DFT results

Calculations on In3Li5O4 (space group C2/m) with PBEsol yield a formation energy from the elements of -1.20 eV/atom.
With PBE+U, we obtain for LiLaMn2O6 (space group Pmc21) a formation energy from the elements of -2.40 eV/atom.